compound  system  theory  result
[MoF5(OH)]⁻(aq)  S = 1/2 state in an octahedral environment  ωB97M-V/SMD//B3LYP-D4 with no outer waters  energy of the highest occupied molecular orbital -9.116 eV; lowest unoccupied MO energy (orbital may be spatially diffuse) -0.965 eV; continuum-model energy of solvation -249.0 kJ mol⁻¹; molecular dipole moment referenced to the center of mass 6.39 D
aqueous [Hg(NH3)4]²⁺  tetrahedral, singlet  ωB97M-V/SMD//B3LYP-D4 with no outer waters  energy of the highest occupied molecular orbital -11.089 eV; lowest unoccupied MO energy (orbital may be spatially diffuse) 0.163 eV; continuum-model energy of solvation -809.8 kJ mol⁻¹; molecular dipole moment referenced to the center of mass 0.05 D
uncharged aqueous species [Ce(HO2)3(H2O)3]  roughly tricapped trigonal prismatic, doublet, ligand bound by 3 O and 3 OH, protonated at coordinated O ×3; ligand, in any protonation state: peroxide  ωB97M-V/SMD//B3LYP-D4 with no outer waters  energy of the highest occupied molecular orbital -7.788 eV; lowest unoccupied MO energy (orbital may be spatially diffuse) 0.500 eV; continuum-model energy of solvation -236.8 kJ mol⁻¹; net dipole moment 8.19 D
[Co(C2O4)(OH)(H2O)3]⁻(aq)  octahedral, quartet, ligand bound by 2 carboxyl O; ligand, in any protonation state: oxalate  ωB97M-V/SMD//B3LYP-D4 with no outer waters  energy of the highest occupied molecular orbital -8.899 eV; lowest unoccupied MO energy (orbital may be spatially diffuse) 0.701 eV; continuum-model energy of solvation -416.0 kJ mol⁻¹; molecular dipole moment referenced to the center of mass 13.15 D
aqueous [Zr(OH)4(H2O)2]  distorted octahedral, singlet  ωB97M-V/SMD//B3LYP-D4 with no outer waters  energy of the highest occupied molecular orbital -10.620 eV; lowest unoccupied MO energy (orbital may be spatially diffuse) 0.563 eV; continuum-model energy of solvation -176.8 kJ mol⁻¹; net dipole moment 12.21 D
aqueous HS⁻ ion  singlet; ligand, in any protonation state: sulfide  ωB97M-V/SMD//B3LYP-D4 with no outer waters  energy of the highest occupied molecular orbital -7.471 eV; lowest unoccupied MO energy (orbital may be spatially diffuse) 1.565 eV; continuum-model energy of solvation -258.4 kJ mol⁻¹; molecular dipole moment referenced to the center of mass 0.61 D
aqueous-phase [Ru(C6H4NO2)(H2O)4]2+  octahedral, doublet, ligand bound by 1 carboxyl O and 1 ring N; ligand, in any protonation state: picolinate  ωB97M-V/SMD//B3LYP-D4 with no outer waters  energy of the highest occupied molecular orbital -10.054 eV; lowest unoccupied MO energy (orbital may be spatially diffuse) -1.448 eV; continuum-model energy of solvation -952.4 kJ mol⁻¹; molecular dipole moment referenced to the center of mass 20.55 D
aqueous-phase [Ru(HSO4)(H2O)5]2+  octahedral, doublet, ligand bound by 1 sulfuryl O, protonated at sulfuryl O; ligand, in any protonation state: sulfate  ωB97M-V/SMD//B3LYP-D4 with no outer waters  energy of the highest occupied molecular orbital -10.554 eV; lowest unoccupied MO energy (orbital may be spatially diffuse) -1.809 eV; continuum-model energy of solvation -1143.7 kJ mol⁻¹; molecular dipole moment referenced to the center of mass 27.76 D
aqueous-phase [Sn(NH3)3(H2O)2]2+  roughly square pyramidal, singlet  ωB97M-V/SMD//B3LYP-D4 with no outer waters  energy of the highest occupied molecular orbital -9.509 eV; lowest unoccupied MO energy (orbital may be spatially diffuse) 0.595 eV; continuum-model energy of solvation -872.1 kJ mol⁻¹; molecular dipole moment referenced to the center of mass 9.54 D
[Zn(C2HO4)(H2O)4]⁺ in aqueous solution  octahedral, singlet, ligand bound by 2 carboxyl O, protonated at carboxyl O; ligand, in any protonation state: oxalate  ωB97M-V/SMD//B3LYP-D4 with no outer waters  energy of the highest occupied molecular orbital -10.507 eV; lowest unoccupied MO energy (orbital may be spatially diffuse) 0.354 eV; continuum-model energy of solvation -400.9 kJ mol⁻¹; molecular dipole moment referenced to the center of mass 17.80 D
[Ru(C2H4NO2)(H2O)4]⁺ in aqueous solution  octahedral, singlet, ligand bound by 1 amine N and 1 carboxyl O; ligand, in any protonation state: glycinate  ωB97M-V/SMD//B3LYP-D4 with no outer waters  energy of the highest occupied molecular orbital -7.854 eV; lowest unoccupied MO energy (orbital may be spatially diffuse) 0.475 eV; continuum-model energy of solvation -419.3 kJ mol⁻¹; molecular dipole moment referenced to the center of mass 19.16 D
aqueous-phase [Ir(NH3)5(H2O)]3+  six-coordinate octahedral, total spin 0  ωB97M-V/SMD//B3LYP-D4 with no outer waters  energy of the highest occupied molecular orbital -10.160 eV; lowest unoccupied MO energy (orbital may be spatially diffuse) 0.521 eV; continuum-model energy of solvation -1824.8 kJ mol⁻¹; molecular dipole moment referenced to the center of mass 2.10 D